Simulation summary

## Hf6GaAs2 [P-62m]
DFT-r2SCAN results
states at Fermi level with spin-orbit coupling: 0.24 per eV per atom

## La2SbS [R-3m]
r2SCAN+rVV10 results
states at Fermi level with spin-orbit coupling: 0.45 per eV per atom

## Y5Ir4Si10 [P4/mbm]
DFT-r2SCAN results
states at Fermi level with spin-orbit coupling: 0.37 per eV per atom
cohesive energy with spin-orbit coupling: 5.81 eV/atom

## Ti4AlSb [C2/m]
DFT-r2SCAN results
states at Fermi level with spin-orbit coupling: 0.68 per eV per atom

## Y2Pt4InSi3 [P-4m2]
DFT-r2SCAN results
states at Fermi level with spin-orbit coupling: 0.49 per eV per atom

## Li3Pu2ZrS6 [C2/m]
DFT-r2SCAN results
states at Fermi level with spin-orbit coupling: 0.36 per eV per atom

## Sr8RhAu2 [C2/m]
DFT-r2SCAN results
states at Fermi level with spin-orbit coupling: 0.64 per eV per atom

## NiPtCuIn [F-43m]
DFT-r2SCAN results
states at Fermi level with spin-orbit coupling: 0.54 per eV per atom

## LaAu3Ge2 [C2/m]
DFT-r2SCAN results
states at Fermi level with spin-orbit coupling: 0.29 per eV per atom

## Pd2PtAgAu4 [P4/mmm]
DFT-r2SCAN results
states at Fermi level with spin-orbit coupling: 0.41 per eV per atom

## NbInSb [Fddd]
DFT-r2SCAN results
states at Fermi level with spin-orbit coupling: 0.48 per eV per atom

## vanadium antimonide [Pmma]
r2SCAN+rVV10 results
states at Fermi level with spin-orbit coupling: 0.62 per eV per atom